{"formula": "CaPtAl2", "sg": "R3m, No. 160", "case": "(11-20) surface, 4.3-Å-thick slab", "xc": "r2SCAN", "vacuum work function [eV]": 2.84}
{"formula": "Pt2SSe3", "case": "freestanding sheet", "xc": "r2SCAN", "remark": "doubtful", "electron affinity [eV]": 4.61}
{"formula": "Ba3Ti2O6", "sg": "I4/mmm, No. 139", "case": "neutral Ti vacancy (VTi), 44-atom host supercell, chemical potentials taken from the elemental phases", "xc": "PBEsol", "formation energy E_f [eV]": 2.09}
{"formula": "FePt3Ga", "sg": "C2/c, No. 15", "case": "(001) surface, 4.4-Å-thick slab", "xc": "r2SCAN", "vacuum work function [eV]": 5.02}
{"formula": "Mg5Rh6Cu", "sg": "Immm, No. 71", "case": "(001) surface, 19.4-Å-thick slab", "xc": "HSE12", "calculated band-gap energy [eV]": 0.00}
{"formula": "Ni5Cu6", "sg": "C2/m, No. 12", "xc": "HSE06", "remark": "doubtful: it includes the strain energy of another functional's geometry", "formation enthalpy [eV/atom]": 0.14}
{"formula": "Tl2Pb2Se3", "sg": "C2/m", "case": "(110) surface, 8.2 Å film", "xc": "r2SCAN+SOC", "remark": "doubtful: it includes the strain energy of another functional's geometry", "specific surface energy [J/m²]": 0.25}
{"formula": "BeZn7Te8", "sg": "Amm2, No. 38", "case": "Ga substituting for Zn (GaZn) (site 2 of 4), 1 in every 14 substituted", "xc": "PBEsol", "substitution energy [eV]": 0.99}
{"formula": "Si6Ge5S", "sg": "Pm, No. 6", "case": "middle pair", "xc": "LDA", "remark": "doubtful: it includes the strain energy of another functional's geometry", "binding energy Eb of the defect pair (negative for attraction) [eV]": -0.135}
{"formula": "Lu2O3 (lutetium oxide)", "sg": "R-3c, No. 167", "xc": "HSE06", "calculated band-gap energy [eV]": 5.86, "observed": "Lu2O3 (Ia-3): band gap = 5.5 eV"}
{"formula": "Ti2Pt3Cu3", "sg": "R32, No. 155", "case": "Zn substituting for Pt (ZnPt), 1 in every 12 substituted", "xc": "r2SCAN", "density of states within about 0.4 eV of the Fermi energy [states/eV per atom]": 0.317}
{"formula": "PtCu2", "sg": "P-3m1", "case": "(10-10) surface, 6.9 Å film", "xc": "MEAM (force field)", "specific surface energy [J/m²]": 1.64}